DFT results

Crystal	Space group	Functional	Shortest distance from Cs to its first shell of neighbours [Å]	Longest distance from Cs to its first shell of neighbours [Å]
CsAuBr2Cl	#8	PBEsol	3.774	3.880